Simulation summary

According to PBEsol+DMFT, La4FeNiO8 in C2/m has a largest lasting magnetic moment of any d shell in the paramagnetic regime of 3.719 μB and a maximum instantaneous local moment of a d shell of 3.760 μB.

According to PBEsol+DMFT, V2CoNiSi2 in R-3m has a largest lasting magnetic moment of any d shell in the paramagnetic regime of 0.901 μB, a maximum instantaneous local moment of a d shell of 2.102 μB and a quasiparticle mass enhancement 1/Z of 1.814.

According to PBEsol+DMFT, Pd3Ni7 in P-6m2 has a largest lasting magnetic moment of any d shell in the paramagnetic regime of 0.538 μB and a maximum instantaneous local moment of a d shell of 1.058 μB.

At the PBEsol+DMFT level, Ta5VC3 in P3m1 shows a largest lasting magnetic moment of any d shell in the paramagnetic regime of 0.155 μB and a maximum instantaneous local moment of a d shell of 1.780 μB.

At the PBEsol+DMFT level, L12 trinickel aluminide shows a largest lasting magnetic moment of any d shell in the paramagnetic regime of 0.151 μB and a maximum instantaneous local moment of a d shell of 0.999 μB.

At the PBEsol+DMFT level, Cr12SnSi3 in Fm-3 shows a largest lasting magnetic moment of any d shell in the paramagnetic regime of 0.125 μB, a maximum instantaneous local moment of a d shell of 1.949 μB and a quasiparticle mass enhancement 1/Z of 1.268.

At the PBEsol+DMFT level, Ti8Mn2Co5Rh in I4/mmm shows a largest lasting magnetic moment of any d shell in the paramagnetic regime of 0.531 μB, a maximum instantaneous local moment of a d shell of 1.803 μB and a quasiparticle mass enhancement 1/Z of 1.462.

At the PBEsol+DMFT level, a neutral vacancy on the Ni sublattice in Ni2Sn3 in P6_3/mmc (simulation box of 30 atoms) shows a largest lasting magnetic moment of any d shell in the paramagnetic regime of 0.035 μB and a maximum instantaneous local moment of a d shell of 0.963 μB.

According to PBEsol+DMFT, Ga replacing Ni in nickel diselenite in C2/c (1 of 4 replaced) has a largest lasting magnetic moment of any d shell in the paramagnetic regime of 1.895 μB and a maximum instantaneous local moment of a d shell of 1.928 μB.

At the PBEsol+DMFT level, a neutral Ga-on-vanadium antisite defect in VRh2Ga in I4/mmm (simulation box of 32 atoms) shows a largest lasting magnetic moment of any d shell in the paramagnetic regime of 0.711 μB and a maximum instantaneous local moment of a d shell of 1.913 μB.

According to PBEsol+DMFT, Hg replacing Zn in Sr2MnZnO2S2 in Cm (1 of 4 replaced) has a largest lasting magnetic moment of any d shell in the paramagnetic regime of 4.772 μB and a maximum instantaneous local moment of a d shell of 4.795 μB.

According to PBEsol+DMFT, the (100) facet of LaNi2BiSb in P4/nmm (9.1 Å thick film) has a largest lasting magnetic moment of any d shell in the paramagnetic regime of 0.151 μB, a maximum instantaneous local moment of a d shell of 0.982 μB and a quasiparticle mass enhancement 1/Z of 1.297.